crystal, space group, system, functional, remark, strong-absorption onset (α = 10 μm⁻¹) [eV], reflectivity at 589 nm [%], refractive index at a wavelength of 589 nm, optical constant k at λ = 589 nm, refractive index at a wavelength of 193 nm, optical constant k at λ = 193 nm
NbLuO4, "I4_1/amd, no. 141", -, DFT (r2SCAN), -, 5.340, 12.72, 2.109, 0.000, 2.359, 0.809
CdGeZn2O4, "P2/m, no. 10", -, vdW-DF2, -, 2.469, 26.01, 3.044, 0.320, 1.926, 1.275
Mg2Ca2SiGe, "Pmc2_1, no. 26", -, B3LYP, doubtful, 2.193, 43.58, 4.869, 0.273, 1.146, 2.139
BaCdGeS4, P21/m, -, TASK, -, 4.295, 14.50, 2.230, 0.000, 2.612, 1.502
inverse spinel Ga2NiO4, "Imma, no. 74", -, hybrid DFT (HSE06), -, 4.280, 11.91, 2.054, 0.000, 2.680, 0.516
AgY5Se8, "I-4, no. 82", [001]–[100] shear strain: +3.38%, DFT-PBEsol, -, 1.985, 39.63, 4.296, 0.644, 1.780, 2.249
Mg2K3F7, "I4/mmm, no. 139", -, evGW@r2SCAN, -, 12.60, 1.989, 1.328, 0.000, 1.355, 0.000
Ag2PbGeO4, "I222, no. 23", -, hybrid DFT (HSE06), -, 3.309, 17.30, 2.424, 0.000, 2.069, 1.296
Ga4PAsSb2, "Amm2, no. 38", -, r2SCAN+rVV10, -, 1.733, 39.08, 4.129, 0.897, 1.108, 2.542
AgH2OCl, "Pmma, no. 51", -, r2SCAN+D4, -, 4.423, 9.403, 1.885, 0.002, 1.978, 0.570
SiCl4, I-43m, at 1 GPa, rev-vdW-DF2, -, 5.966, 7.914, 1.783, 0.000, 2.329, 0.241
AlLaSe2, "Cm, no. 8", -, MS2, -, 1.461, 43.22, 4.021, 1.765, 1.842, 2.285